First-principles data

compound & symmetry & functional & arithmetic mean of the Voigt and Reuss shear moduli [GPa] & Young's modulus (Voigt–Reuss–Hill average) [GPa] & elastic tensor component C$_{11}$ [GPa] & elastic tensor component C$_{12}$ [GPa] & elastic tensor component C$_{13}$ [GPa] & elastic tensor component C$_{33}$ [GPa] \\
\hline
GdAgS2 & R-3m & MACE-MPA-0 (machine-learned potential) & 16.38 & 45.10 & 108.6 & 48.92 & 43.50 & 71.97 \\